Computed values

Sn1 Ta8 (I4/mmm) | r2SCAN+rVV10 | adhesion energy per unit area on Zn(0001) calculated with r2SCAN+rVV10: 3.11 J/m2 | r2SCAN+rVV10 wetting ratio with Zn(0001): 2.615